DFT results

formula, space group, method, remark, onset of direct absorption at 1 per μm [eV], calculated onset above band gap [eV], onset of direct absorption at 10 per μm [eV], direct absorption at 589 nm [per μm], efficiency of an ideal solar cell 0.5 μm thick by direct absorption [%]
orthorhombic InOCl, "Pmmn, No. 59", r2SCAN+rVV10 shifted to the HSE06 gap, -, 4.52, 0.52, 4.96, 0.00, 0.0
CsNaThBr6, P-31c, r2SCAN+rVV10 shifted to the HSE06 gap, -, 5.83, 0.11, 5.91, 0.00, 0.0
trigonal SrInPuCl6, "P-31c, No. 163", r2SCAN+rVV10 shifted to the HSE06 gap, -, 3.56, 0.31, 5.74, 0.00, 0.6
orthorhombic NaSr2AcF8, "Pmmm, No. 47", r2SCAN shifted to the HSE06 gap, -, 8.46, 0.60, 9.45, 0.00, 0.0
monoclinic Mg(HSO4)2·H2O, "P21/c, No. 14", r2SCAN+rVV10 shifted to the HSE06 gap, -, 9.22, 1.15, 9.92, 0.00, 0.0
monoclinic Na3Pr2TmSe6, "C2/m, No. 12", r2SCAN+rVV10 shifted to the HSE06 gap, 4f levels left out, 3.32, 0.76, 3.42, 0.00, 2.0
hexagonal CsV3O6(TeO3)2, "P63, No. 173", r2SCAN shifted to the HSE06 gap, -, 4.18, 0.05, 4.49, 0.00, 0.0
monoclinic KLaP4O12, "P21, No. 4", r2SCAN shifted to the HSE06 gap, -, 7.47, 0.06, 8.31, 0.00, 0.0
triclinic C19H12ClN3O, "P-1, No. 2", r2SCAN+rVV10 shifted to the HSE06 gap, -, 3.06, 0.28, 3.12, 0.00, 3.5
monoclinic Na3MgCo2O6, "C2, No. 5", r2SCAN+U shifted to the HSE06 gap, -, 3.01, 0.08, 3.16, 0.00, 4.5
rhombohedral PbZr(BO3)2, "R-3c, No. 167", r2SCAN shifted to the HSE06 gap, -, 5.60, 0.12, 5.73, 0.00, 0.0
La4As2O3S6, Iba2, r2SCAN shifted to the HSE06 gap, -, 3.25, 0.53, 3.76, 0.00, 2.2